Calculated properties

Hf$_{3}$TaS$_{7}$Se [P3m1], Cl$_\text{S}$ (site 4 of 7), 1 of 28 replaced / r2SCAN+D3(BJ) / unit cell dimension a: 3.597 Å / c: 23.70 Å / average distance from the dopant site to its 3 nearest neighbors: 2.749 Å / lattice volume change on a per-atom basis: 0.990 %
Sn3GeSi9C [Cm] / LDA (remark: doubtful: it includes the strain energy of another functional's geometry) / formation enthalpy: 0.2 eV/atom
Ni$_{2}$InTe (010) [Pbcm], slab thickness = 10.2 Å / r2SCAN / average nearest-neighbour interatomic distance: 2.543 Å / vertical distance between the film's topmost and bottommost nuclei: 9.287 Å / minimum interatomic distance: 2.471 Å
Mg2Cd3S4Te [R3m], (11-20) surface, 6.3 Å film / optB88-vdW / ionization energy: 5.6 eV
Rb2LiLuCl6 [Fm-3m], O substituting for Cl, 1 in 24 / r2SCAN+D3(BJ) / computed widest band gap in the vicinity of the Fermi level: 4.167 eV / computed gap between the highest occupied and lowest unoccupied levels: 1.547 eV
barium silicide, (010)-oriented film, approximately 8 Å thick, with La on the outermost Ba sites / SCAN+rVV10 / work function φ: 4.0 eV
Y$_{2}$SnTe$_{4}$ (001) [C2/m], slab thickness = 20.3 Å / HSE12s+SOC (remark: doubtful: it includes the strain energy of another functional's geometry) / surface energy σ: 0.9 J m-2
BaIr$_{2}$B$_{2}$ [I4/mmm], V$_\text{B}$ (q = 0), 25-atom simulation cell, with respect to the elemental phases / r2SCAN+rVV10 (remark: doubtful: it includes the strain energy of another functional's geometry) / formation energy: 2.1 eV
Hf4FeSi [P4/mcc] / SevenNet-l3i5 (machine-learned potential) / lowest ω$_{opt}$(Γ) (< 0 if imaginary): 35.31 1/cm
V$_{2}$CrB$_{6}$ (10$\bar{1}$0) [P6/mmm], slab thickness = 4.4 Å / PBEsol / surface energy σ: 3.5 J m-2
TiNi$_{2}$ [Fmmm] / r2SCAN / unit cell dimension a: 4.299 Å / b-axis length: 4.300 Å / c: 7.911 Å / density: 7.505 g cm⁻³ / average nearest-neighbour interatomic distance: 2.510 Å / mean Ti–neighbor distance (10 nearest neighbors): 2.540 Å
Zn$_{2}$In$_{3}$ (100) [P4/mbm], slab thickness = 7.2 Å / PBEsol (remark: doubtful) / work function φ: 4.1 eV
Ti5Pt3Ni2Ge5 [C2], neutral Ge vacancy (site 3 of 3), 30-atom cell / r2SCAN+rVV10 / M$_{tot}$ per cell: 2 μ_B / highest spin magnetic moment among all atomic sites: 0.382 μ_B
Pb$_{4}$Sn$_{2}$S$_{3}$Te$_{3}$ [P3m1], Al$_\text{Sn}$ (next to 3 S and 3 Te), 1 of 6 replaced / r2SCAN / computed widest band gap in the vicinity of the Fermi level: 0.593 eV / computed gap between the highest occupied and lowest unoccupied levels: 0.000 eV
LaNiO3 [R-3c], Sc substituting for Ni, 1 in 8 / r2SCAN+rVV10 / DOS within ~0.4 eV of E$_{F}$: 0.109 states/eV per atom / spin polarisation in the vicinity of the Fermi level: 92.80 % / M$_{tot}$ per cell: 7 μ_B / highest spin magnetic moment among all atomic sites: 1.237 μ_B
NbW$_{3}$S$_{4}$Te$_{4}$ [Pm] / HSE12s / DOS within ~0.4 eV of E$_{F}$: 0.306 states/eV per atom